Calculated properties

formula & symmetry & case & theory & ε$_{trans}$ (⊥ load, ⊥ [010]) at ε$_{axial}$ = +1% [%] & ε$_{trans}$ (⊥ load, ⊥ [010]) at ε$_{axial}$ = +2.5% [%] & ε$_{trans}$ (⊥ load, ⊥ [010]) at ε$_{axial}$ = +5% [%] & ε$_{trans}$ (⊥ load, ⊥ [010]) at ε$_{axial}$ = +7.5% [%] & ε$_{trans}$ (⊥ load, ⊥ [010]) at ε$_{axial}$ = +10% [%] & ε$_{trans}$ (⊥ load, ⊥ [010]) at ε$_{axial}$ = +12.5% [%] \\
\hline
molybdenum (Mo) & Im$\bar{3}$m & ordered alloy with Mn substituting for 1 of 16 Mo atoms, neutral Mo$_{15}$Mn supercell, space group Pm-3m, uniaxial tension along [100], transverse stresses relaxed & r²SCAN & -0.3 & -0.6 & -1.3 & -1.9 & -2.6 & -3.4 \\